We ran r2SCAN+rVV10 on an Ag-on-Au substitution in Au$_{2}$Mg$_{2}$Ca [No. 10] (1 in every 12 substituted) and found that its substitution energy is 0.97 eV. When a Sb-on-Se substitution (site 2 of 3) in MoZrSe$_{3}$Te [No. 156] (1 in every 12 substituted) is calculated with SCAN+rVV10 (remark: doubtful: it includes the strain energy of another functional's geometry), the substitution energy is 1.60 eV. We ran PET-OMat-S (machine-learned potential) on Cl substituting for S in Zn5SSe3Te [R3m] (1 in 4) and found that its substitution energy is 0.34 eV. We ran HSE06 on a S-on-O substitution in quadruple perovskite Cu$_{3}$Ru$_{4}$LaO$_{12}$ (1 in every 24 substituted) (remark: doubtful: the cell isn't fully relaxed) and found that its substitution energy is 1.98 eV. We ran PET-MAD-S 1.6 (machine-learned potential) on an In-on-Ga substitution in GaPdRhTi [No. 119] (1 in every 8 substituted) and found that its substitution energy is 0.57 eV. We ran SevenNet-l3i5 (machine-learned potential) on a Pd-on-Pt substitution in Ga$_{2}$Zn$_{2}$Pt$_{2}$Mg [No. 166] (1 in every 8 substituted) and found that its substitution energy is 0.38 eV. We ran LDA on a Ti-on-Ta substitution (site 1 of 2) in monoclinic tantalum ditelluride [No. 12] (1 in every 9 substituted) (remark: doubtful: it includes the strain energy of another functional's geometry) and found that its substitution energy is -0.73 eV. When a Zr-on-Nb substitution (site 3 of 3) in Nb$_{3}$CaO$_{8}$ [No. 1] (1 in every 9 substituted) is calculated with r2SCAN, the substitution energy is -2.96 eV. We ran optB88-vdW on a Br-on-Te substitution in TaSiTe [No. 129] (1 in every 8 substituted) and found that its substitution energy is -0.06 eV. When Sn substituting for Pb (next to 2 S and 4 Te) in Pb6SSeTe4 [P1, No. 1] (1 of 18 replaced) is calculated with r2SCAN, the substitution energy is 0.53 eV. When Sb substituting for Pd in B2 PdCu [Pm-3m] (1 in 16) is calculated with r2SCAN, the substitution energy is -0.39 eV. We ran PBEsol on a Ga-on-In substitution in AlInSc$_{2}$C [No. 123] (1 in every 6 substituted) and found that its substitution energy is -0.19 eV. When an Ag-on-Hg substitution in HgMg$_{2}$Se$_{3}$ [No. 9] (1 in every 6 substituted) is calculated with r2SCAN, the substitution energy is 1.23 eV. We ran r2SCAN+rVV10 on a Cl-on-O substitution (2-fold site) in copper metasilicate (CuSiO$_{3}$) [No. 51] (1 in every 18 substituted) (remark: not the ground state) and found that its substitution energy is 3.98 eV. We ran MACE-MPA-0 (machine-learned potential) on an Y-on-Sc substitution (site 2 of 4) in Ag$_{2}$CoSc$_{6}$ [No. 38] (1 in every 18 substituted) (remark: doubtful) and found that its substitution energy is 0.21 eV. We ran HSE06 on a Tl-on-In substitution in indium niobate (InNbO$_{4}$) [No. 13] (1 in every 4 substituted) (remark: doubtful: it includes the strain energy of another functional's geometry) and found that its substitution energy is 2.79 eV. When a P-on-N substitution (site 2 of 4) in Ti$_{2}$ZrN$_{3}$ [No. 164] (1 in every 24 substituted) is calculated with PBEsol, the substitution energy is 3.43 eV. When a Cu-on-Pt substitution in PtCo$_{2}$Ir [No. 129] (1 in every 8 substituted) is calculated with PBEsol, the substitution energy is 0.15 eV. When Si substituting for Te in Cu2ZnGeTe4 [I-42m] (1 in 16) is calculated with HSE06 (remark: doubtful: it includes the strain energy of another functional's geometry), the substitution energy is 2.54 eV. We ran LDA on a Bi-on-Al substitution (site 1 of 2) in D022 vanadium trialuminide [No. 139] (1 in every 27 substituted) (remark: doubtful: it includes the strain energy of another functional's geometry) and found that its substitution energy is 3.20 eV. We ran PET-OMat-S (machine-learned potential) on a Cd-on-Ag substitution in AgCsTeS$_{3}$ [No. 14] (1 in every 4 substituted) and found that its substitution energy is -0.57 eV. When a Te-on-Cu substitution (site 2 of 2) in enargite-type copper selenophosphate (1 in every 12 substituted) is calculated with r2SCAN, the substitution energy is 2.35 eV. When a Ni-on-Rh substitution in a sheet of AlRhCl$_{6}$ (1 in every 4 substituted) is calculated with GAM (remark: doubtful: it includes the strain energy of another functional's geometry), the substitution energy is 0.93 eV. When a Zn-on-Ca substitution in CrCaF$_{6}$ [No. 148] (1 in every 4 substituted) is calculated with PBEsol, the substitution energy is 5.48 eV.